Calculations on Ge on Zr's site next to a vacancy of O in monoclinic ZrO2 [P21/c] (charge -1, spin 1/2, on the O site with 3 Zr at a mean 2.09 Å, about C1 symmetry, nucleus: Zr with 6 O at 2.03 to 2.19 Å, 3.5 Å from the atom with the most spin) with r2SCAN on HSE06 geometries yield a ⁹¹Zr quadrupole coupling constant C_Q of -67.0 MHz and a spin-up minus spin-down electron count in the atom's Voronoi cell of 0.075 electrons.